Computed values

With the mean of r2SCAN and BEEF-vdW, we obtain for oxygen on Co(0001) at -2.5% strain a O adsorption energy at 1/4 ML of -2.46 eV, a O adsorption energy from 1/4 to 1/2 ML of -1.47 eV, a O adsorption energy from 1/2 to 1 ML of -0.52 eV and an energy of swapping the top two layers under oxygen of 0.00 eV/atom.

With RPA (GPAW, free layers: 2, k points: 12, layers: 4), we obtain for O/Co/Ni/Co(0001) at +2% strain a O adsorption energy at 1/4 ML of -2.61 eV and a O adsorption energy from 1/4 to 1/2 ML of -1.51 eV.